Computed values

Formula  Space group  Method  Density [g cm⁻³]  Energy of cohesion [eV per atom]  Total density of states (TDOS) at EF [per eV per atom]
Cl2OsSc2  P-3m1, trigonal  r²SCAN  5.67  5.10  0.19